{"compound": "low quartz (SiO2)", "system": "interstitial silver atom, spin-polarized, total moment 0 μB at charge state +1 and 1 μB at charge state 0", "method": "DD-r2SCAN", "remark": "one charge is never the lowest (negative U); one vibration describes it poorly; such values missed their lab check", "Huang–Rhys factor on the q = +1 potential energy surface, starting from the q = 0 structure": 160, "effective vibrational energy ħΩ of the charge +1 state along the +1/0 configuration coordinate [meV]": 14, "Huang–Rhys factor on the q = 0 potential energy surface, starting from the q = +1 structure": 82, "effective vibrational energy ħΩ of the charge 0 state along the +1/0 configuration coordinate [meV]": 13, "full width at half maximum of the emission band at 0 K for electron capture at charge +1 [eV]": 0.49, "FWHM at 0 K of the luminescence from hole capture by a centre of charge 0 [eV]": 0.59}